cubic Al1 As4 In3 (P-43m), K on the In site, an ordered alloy / HSE / nearest-neighbour K–As distance, charge state 0 2.96 Å / off-centre displacement of the K atom at charge 0 0.85 Å / nearest-neighbour K–As distance, charge state -1 2.88 Å / off-centre displacement of the K atom at charge -1 0.75 Å / nearest-neighbour K–As distance, charge state -2 2.97 Å / off-centre displacement of the K atom at charge -2 0.86 Å